DFT results

1. BaBiO2Br [#107], uniaxial strain ε = +2% along [110]: DFT (PBEsol) avg. transverse strain εT -0.461 %
2. NaLiTa2O6 [R3], -1.5% uniaxial strain along [1-100]: DFT (PBEsol) avg. transverse strain εT 0.322 %
3. Li2TaNbO6 [R3], +1% uniaxial strain along [0001]: DFT (PBE) avg. transverse strain εT -0.258 %
4. tetragonal LaOBiS2, uniaxial strain ε = +0.75% along [110]: PBE+D3(BJ) avg. transverse strain εT -0.187 %
5. lutetium fluoride (LuF3) [#165], uniaxial strain ε = +1.2% along [0001]: DFT (PBEsol) avg. transverse strain εT -0.329 %
6. Ba2TiVS6 [P-3m1], +0.75% uniaxial strain along [11-20]: DFT (PBEsol) avg. transverse strain εT -0.185 %
7. TaNbCo6 [P-6m2], +2.4% uniaxial strain along [1-100]: DFT (PBEsol) avg. transverse strain εT -0.639 %
8. magnesium zinc oxide (MgZnO2) [#156], uniaxial strain ε = +1.2% along [0001]: DFT (PBE) avg. transverse strain εT -0.357 %
9. Si2CGe [#156], uniaxial strain ε = -2.4% along [0001]: DFT (r2SCAN) avg. transverse strain εT 0.473 %
10. magnesium zinc oxide (Mg2ZnO3) [#164], uniaxial strain ε = +1.6% along [0001]: DFT (r2SCAN) avg. transverse strain εT -0.298 %
11. manganese iron zinc carbide (Mn2FeZnC) [#123], uniaxial strain ε = +1.6% along [001]: DFT (PBE) avg. transverse strain εT -0.478 %
12. potassium lithium gold oxide (KLi2AuO2) [#107], uniaxial strain ε = +1% along [110]: DFT (PBE) avg. transverse strain εT -0.125 %
13. lead zirconium niobium oxide (Pb2ZrNbO6) [#123], uniaxial strain ε = +2% along [001]: DFT (PBEsol) avg. transverse strain εT -0.463 %
14. Ta2TiC3 [P-3m1], +3% uniaxial strain along [0001]: DFT (PBEsol) avg. transverse strain εT -0.720 %
15. PbGeC2 [#115], uniaxial strain ε = -1% along [110]: DFT (PBEsol) avg. transverse strain εT 0.305 %
16. BaLiAgGeSe4 [#82], uniaxial strain ε = +3% along [001]: DFT (PBEsol) avg. transverse strain εT -0.755 %
17. Cd4SSeTe2 [P3m1], +2% uniaxial strain along [0001]: DFT (PBEsol) avg. transverse strain εT -0.631 %
18. In6SbAs5 [#156], uniaxial strain ε = -3% along [0001]: DFT (r2SCAN) avg. transverse strain εT 0.730 %
19. barium calcium rhenium sulfide (Ba2CaReS6) [#87], uniaxial strain ε = -3% along [001]: DFT (PBEsol) avg. transverse strain εT 1.087 %
20. lithium indium gallium arsenide (Li4In2GaAs) [#166], uniaxial strain ε = +1.6% along [11-20]: DFT (PBEsol) avg. transverse strain εT -0.497 %
21. Au4InBi [R3], +1.5% uniaxial strain along [0001]: DFT (PBEsol) avg. transverse strain εT -0.616 %
22. sellaite (MgF2), uniaxial strain ε = +0.8% along [110]: DFT (PBE) avg. transverse strain εT -0.119 %
23. chromium iron boride (CrFeB2) [#109], uniaxial strain ε = -1% along [110]: DFT (PBE) avg. transverse strain εT 0.193 %
24. Ir-Pt-Co-Cu compound IrPtCo2Cu2 [#156], uniaxial strain ε = +1% along [0001]: DFT (PBEsol) avg. transverse strain εT -0.194 %